Calculated properties

formula  case  theory  remark  result
carbon substituting for silicon with added fluorine close to the interface of SiO<sub>2</sub> with the (0001) and (000-1) faces of 4H-SiC  depth 0.8 Å in the 4H-SiC, SiO<sub>2</sub> on Si-face (0001), interface 1  HISS  one site in one model; not checked against measurements  E<sub>b</sub>(F) at constant q = 0 (vs. free F atom, E<sub>b</sub> > 0 means bound) 5.26 eV; E<sub>b</sub>(F) at constant q = -1 (vs. free F atom, E<sub>b</sub> > 0 means bound) 4.01 eV; binding energy relative to an isolated F atom with the Fermi level at midgap of 4H-SiC (positive = bound) 5.26 eV; E<sub>bind</sub>(F) (isolated-atom reference, exothermic positive, E<sub>F</sub> = E<sub>CBM</sub> of 4H-SiC) 4.81 eV
an S vacancy with added F near the interface of amorphous HfO2 on monolayer MoS2  1.5 Å into the monolayer MoS2 from interface 1  HISS  one site in one model; a nearby site is lower; a lower state of another sort isn't counted; a broken-symmetry spin state; not checked against measurements  E<sub>b</sub>(F) at constant q = -1 (vs. free F atom, E<sub>b</sub> > 0 means bound) 3.51 eV
N dangling bond (backed by two Si) with added F near the interface of Si<sub>3</sub>N<sub>4</sub> on the polar faces of Al<sub>0.25</sub>Ga<sub>0.75</sub>N  interface 2 between Al<sub>0.25</sub>Ga<sub>0.75</sub>N (N face, (000-1)) and amorphous Si<sub>3</sub>N<sub>4</sub>, 4.6 Å into the Si<sub>3</sub>N<sub>4</sub>  HSE06  one site in one model; the site was built around H, so may be tight; a lower structure may be missing; a nearby site is lower; a lower state of another sort isn't counted; not checked against measurements  E<sub>b</sub>(F) at constant q = 0 (vs. free F atom, E<sub>b</sub> > 0 means bound) 2.40 eV; binding energy relative to an isolated F atom with the Fermi level at midgap of Al<sub>0.25</sub>Ga<sub>0.75</sub>N (positive = bound) 2.13 eV